crystal; space group; case; theory; remark; result
Ga2Te5; I4/m; -; r2SCAN+rVV10; -; computed Kane energy at the minimum direct band gap 1.12 eV
tetragonal thallium gallium telluride (TlGaTe2); I4/mcm; -; r2SCAN+rVV10; -; computed Kane energy at the minimum direct band gap 0.00 eV
hexagonal ordered Rb0.5K0.5Te; P-62m; -; r2SCAN+rVV10; -; computed Kane energy at the minimum direct band gap 0.05 eV
orthorhombic Nb2CaO4; Pbcm; -; r²SCAN; -; computed Kane energy at the minimum direct band gap 1.47 eV
HoCuO3; Pbcm; -; r2SCAN+U; 4f levels left out; "computed Kane energy at the minimum direct band gap 0.00 eV; computed optical absorption edge minus bandgap 0.35 eV; birefringence Δn at 589 nm 0.378; index of refraction at 589 nm 3.03"
tetragonal Ta2O3Cl3; P4/mmm; gap: G0W0, wavelength: 444, thickness: 500; r²SCAN; -; computed Kane energy at the minimum direct band gap 0.00 eV
MgHgAuAlO4; P2/m; -; r²SCAN; -; computed Kane energy at the minimum direct band gap 0.91 eV
monoclinic TaCuCa2O6; P2_1/c; -; r2SCAN+U; -; "computed Kane energy at the minimum direct band gap 0.02 eV; computed optical absorption edge minus bandgap 0.10 eV; birefringence Δn at 589 nm 0.270; index of refraction at 589 nm 2.08"
monoclinic Mo5Si3Te3Se7S6; Pm; gap: HSE06, wavelength: 589, thickness: 500; r2SCAN+rVV10; -; computed Kane energy at the minimum direct band gap 1.03 eV
orthorhombic titanium(III) oxide (Ti2O3); Pbca; -; r2SCAN+U; -; "computed Kane energy at the minimum direct band gap 0.08 eV; computed optical absorption edge minus bandgap 0.02 eV; birefringence Δn at 589 nm 0.337; index of refraction at 589 nm 2.56"
orthorhombic CuNa4O3; Immm; -; r2SCAN+U; -; "computed Kane energy at the minimum direct band gap 0.00 eV; computed optical absorption edge minus bandgap 0.69 eV; birefringence Δn at 589 nm 0.573; index of refraction at 589 nm 1.82"
LuCuO3; Pnma; -; r2SCAN+U+rVV10; -; "computed Kane energy at the minimum direct band gap 0.44 eV; computed optical absorption edge minus bandgap 0.05 eV"
trigonal Cu2Ge2HI3; P3m1; -; r²SCAN; -; computed Kane energy at the minimum direct band gap 3.29 eV
double perovskite OsFeCa2O6; -; -; r2SCAN+U; -; "computed Kane energy at the minimum direct band gap 0.00 eV; computed optical absorption edge minus bandgap 0.53 eV; birefringence Δn at 589 nm 0.185; index of refraction at 589 nm 2.55"
rhombohedral In7TlS8; R3m; -; r2SCAN+rVV10; -; computed Kane energy at the minimum direct band gap 2.44 eV
Al5Nb3O12; Cmcm; -; r2SCAN+rVV10; -; computed Kane energy at the minimum direct band gap 0.12 eV